GePb2O6 [C2] by PBEsol (remark: doubtful: the gap is so narrow that the bands may be inverted) => mh* (harmonic average over directions) 2.497 m₀
ordered Ge0.25Si0.75O2 [C2], +2.4% biaxial (001) strain at constant perpendicular cell length by PBEsol => mh* (harmonic average over directions) 2.279 m₀, E_strain 1.832 meV/atom, ⟨σ∥⟩ (tension positive) 1.151 GPa
LaScF6 [P2/m] by PBE (remark: doubtful) => mh* (harmonic average over directions) 5.491 m₀
SbPO5 [C2/c], +3.6% shear strain between [010] and [100] by LDA (remark: doubtful) => mh* (harmonic average over directions) 2.869 m₀
ordered Hf0.25Ti0.75O2 [Cm], under biaxial strain of +2.4% in the (010) plane by GFN1-xTB (tight binding) (remark: doubtful) => mh* (harmonic average over directions) 3.355 m₀
WMoSe2Te2 [P3m1], under biaxial strain of +2% in the (0001) plane by rev-vdW-DF2 => mh* (harmonic average over directions) 0.930 m₀, ⟨σ∥⟩ (tension positive) 3.388 GPa
KAgO [I4/mmm], +4.5% shear strain between [110] and [001] by PBEsol (remark: doubtful) => mh* (harmonic average over directions) 3.033 m₀
Mg3Zn4O7 [R3m] by PBE => mh* (harmonic average over directions) 0.766 m₀
24R-SiC [R3m], +1.2% shear strain between [0001] and [1-100] by PBE+D3(BJ) => mh* (harmonic average over directions) 0.644 m₀ [experiment: unstrained SiC (alpha, wurtzite, P63mc): hole mass 1 m_e (300 K)]
molybdenum disulfide (MoS2), sheet, uniaxial strain εxx = +1%, x ∥ shortest lattice vector by non-SCC DFTB+LJ (tight binding) => mh* (harmonic average over directions) 0.672 m₀, E_strain 1.334 meV/atom, in-plane uniaxial stress (+ tensile, − compressive) 1.378 N/m
ordered Sn0.1Si0.4Ge0.5 [I-4m2], under biaxial strain of -1.5% in the (001) plane by GFN1-xTB (tight binding) (remark: doubtful: the gap is so narrow that the bands may be inverted) => mh* (harmonic average over directions) 0.154 m₀
Mg7ZnO8 [Cmmm], -1.5% uniaxial strain along [100] by PBE (remark: doubtful) => mh* (harmonic average over directions) 1.797 m₀
ferroelectric lithium niobate [R3c], uniaxial strain ∥ [1-100]: -3%, transverse dimensions constant by LDA => mh* (harmonic average over directions) 1.811 m₀
PI3 [R-3], at 8 GPa by r²SCAN+D3(BJ) => mh* (harmonic average over directions) 0.447 m₀
Y3Sc2InN6 [P2/m], -0.75% uniaxial strain along [100] by PW91 => mh* (harmonic average over directions) 0.482 m₀
SnBiSbTe4, sheet, in-plane uniaxial ε = +2%, ⊥ shortest lattice translation by PBE => mh* (harmonic average over directions) 0.382 m₀, E_strain 2.070 meV/atom, in-plane uniaxial stress (+ tensile, − compressive) 1.377 N/m
TaNbV2O10 [P4], +2.25% [100]/[001] shear strain by PBEsol (remark: doubtful) => mh* (harmonic average over directions) 1.666 m₀
Ca2HfZrO6 [P4/mmm], fixed Sr2HfZrO6 cell by mBJ (remark: doubtful) => mh* (harmonic average over directions) 1.593 m₀
La2ScAl3O9 [Cmmm] by r2SCAN => mh* (harmonic average over directions) 0.858 m₀
CdSc2S4 [I-4] by PBE => mh* (harmonic average over directions) 2.471 m₀
SrCaHf2O6 [Fm-3m], fixed SrCaTi2O6 cell by PBE (remark: doubtful) => mh* (harmonic average over directions) 1.141 m₀
Sb3AsSe3 [R3m], uniaxially strained by +1.2% along [1-100] by PBE+D3 (remark: doubtful) => mh* (harmonic average over directions) 0.743 m₀
ordered In0.5Al0.5P [P3m1], uniaxially strained by +3% along [1-100] by GLLB-SC => mh* (harmonic average over directions) 0.330 m₀
Sn3Ge2SiN8 [Pm], uniaxially strained by -0.75% along [100] by RPBE (remark: doubtful) => mh* (harmonic average over directions) 1.793 m₀
ZnAl2SiO6 [I4/m] by r²SCAN+D3(BJ) => mh* (harmonic average over directions) 1.713 m₀
K4CdP2 [R-3m] by PBEsol (remark: doubtful) => mh* (harmonic average over directions) 2.240 m₀
ScGaB2N4 [P-42m], uniaxially strained by +1.6% along [110] by SCAN => mh* (harmonic average over directions) 1.258 m₀, E_strain 2.015 meV/atom, stress along the uniaxial loading direction (positive for tension) 4.710 GPa
ordered Mg0.125Zn0.875O [Pm], uniaxial strain ∥ [010]: +1.6%, transverse dimensions constant by r²SCAN+D3(BJ) => mh* (harmonic average over directions) 0.661 m₀
tetragonal zirconia by BLYP (remark: doubtful) => mh* (harmonic average over directions) 1.565 m₀
In2GeSiO7 [Cm], uniaxially strained by +1.5% along [100] by r2SCAN (remark: doubtful) => mh* (harmonic average over directions) 2.250 m₀
Na2BeSiO4 [Pc] by PBEsol (remark: doubtful) => mh* (harmonic average over directions) 3.264 m₀
demicheleite-(Br) (bismuth sulfobromide), uniaxially strained by -2.4% along [001] by PBE+D3(BJ) => mh* (harmonic average over directions) 0.851 m₀, E_strain 1.218 meV/atom, stress along the uniaxial loading direction (positive for tension) -0.577 GPa